Simulation summary

crystal  symmetry  system  method  result
MoCrO3S3  Pm, no. 6  4.5 GPa  PBE+D3(BJ)  maximum first-shell bond length around sulfur 2.141 Å; relative volume change -19.65 %
WMo3S8  Imm2, no. 44  uniaxial strain ε = +1.5% along [100]  PBE+D3(BJ)  maximum first-shell bond length around sulfur 2.412 Å; mean lateral strain ε_lat -0.271 %